r²SCAN+rVV10 predicts that the reaction O-SiMe(OMe)2* + H2O → O-SiMe(OH)(OMe)* + MeOH (co-reactant's ligand exchange; following O-H* + SiMe(OMe)3 → O-SiMe(OMe)2* + MeOH; the grafted Si is bonded to one O of the surface) on amorphous SiO2 with 4.1 OH per nm² (1.45 nm² cell) (remark: one patch of a glass that a learned potential made) has a d(Si–O) at the TS (bond formed) of 1.85 angstrom, a distance between H and O at the transition state, the shorter of two bonds the reaction forms of 1.03 angstrom, a distance between H and O at the transition state, the longer of two bonds the reaction forms of 1.16 angstrom, a R(O-H) in the transition-state geometry, shorter of the two bonds broken of 1.24 angstrom, a transition-state interatomic distance of the O–H bond broken in the reaction, larger of two values of 1.47 angstrom and a d(Si–O) at the TS (bond cleaved) of 1.82 angstrom.